- trigonal ordered In<sub>0.5</sub>Ga<sub>0.5</sub>As in P3m1, -0.75% biaxial strain in the (11-20) plane: r2SCAN meta-GGA (remark: without LO-TO splitting) maximum zone-center phonon frequency (no LO-TO splitting) 252 cm⁻¹
- cubic FeLa<sub>2</sub>S<sub>6</sub>Sn in Fm-3m: MACE-MPA-0 (machine-learned potential) enthalpy of formation -0.9 eV atom⁻¹
- monoclinic CaGa<sub>4</sub>O<sub>7</sub> in C2/c, +2% biaxial strain in the (001) plane, other dimensions held: DFT (PBE) average nearest-neighbor distance ⟨d<sub>NN</sub>⟩ 1.909 Å, shortest Ca nearest-neighbour distance 2.371 Å, distance from Ca to its farthest first-shell neighbor 2.450 Å
- monoclinic ordered Sb<sub>2</sub>S<sub>1.5</sub>Se<sub>1.5</sub> in P2<sub>1</sub>/m, +0.5% biaxial strain in the (001) plane: r2SCAN+D3(BJ) unit-cell edge length a 11.41 Å, cell parameter along the b axis 3.930 Å, lattice parameter c 11.69 Å, mass per unit volume 5.195 g/cc, average nearest-neighbor distance ⟨d<sub>NN</sub>⟩ 2.563 Å, shortest Sb nearest-neighbour distance 2.463 Å
- cubic Mn<sub>3</sub>Ni<sub>2</sub>Si in Fd-3m, +1.5% biaxial strain in the (001) plane: r2SCAN+rVV10 net magnetic moment μ 1.9 μ_B/atom
- Al2B4N3P3 in P3m1: rev-vdW-DF2 enthalpy of formation 0.0 eV atom⁻¹
- LiVNbO4 in P4322: DFT (PBEsol) (remark: not the ground state) max. atomic spin moment m<sub>s</sub> 1.814 Bohr magnetons
- Ga4PAs3 in P3m1, at 3 GPa: DFT (PBE) directional harmonic mean hole mass ⟨1/m<sub>h</sub>*⟩⁻¹ 0.131 m_0
- rhombohedral ordered Ta<sub>0.5</sub>Nb<sub>0.5</sub>C in R-3m: PW91 DOS within ~0.2 eV of E<sub>F</sub> 0.348 states/eV per atom, avg. Fermi velocity v<sub>F</sub> 7.079 10⁵ m/s
- rhombohedral ordered Rb<sub>0.5</sub>K<sub>0.5</sub>O<sub>4</sub>Br in R3m: PBE+D3(BJ) (remark: doubtful) enthalpy of formation -0.4 eV atom⁻¹
- orthorhombic NbO<sub>6</sub>SbSn<sub>2</sub> in Amm2: r2SCAN+rVV10 directional harmonic mean hole mass ⟨1/m<sub>h</sub>*⟩⁻¹ 0.559 m_0
- tetragonal ordered Hf<sub>0.5</sub>Zr<sub>0.25</sub>Ti<sub>0.25</sub>S<sub>2</sub> in I-42m: RPBE (remark: doubtful: it includes the strain energy of another functional's geometry) enthalpy of formation -1.2 eV atom⁻¹
- tetragonal O<sub>3</sub>RuSr in I4/mcm, +3% uniaxial strain along [110], other dimensions held: CHGNet 0.3.0 (machine-learned potential) energy difference ΔE with respect to the unstrained lattice 7.397 meV/atom, σ<sub>uniaxial</sub> (tensile > 0) 6.238 GPa
- SnSSe, sheet, +1.2% uniaxial strain along a shortest lattice vector: GLLB-SC conduction-band effective mass 0.36 m_0
- Cu2CdGeO4 in P-3m1: PBE+D3(BJ) enthalpy of formation -0.6 eV atom⁻¹
- orthorhombic O<sub>4</sub>SiTi in Cmmm, +1% biaxial strain in the (001) plane: r2SCAN meta-GGA energy difference ΔE with respect to the unstrained lattice 2.321 meV/atom, mean biaxial stress (tension positive) 4.528 GPa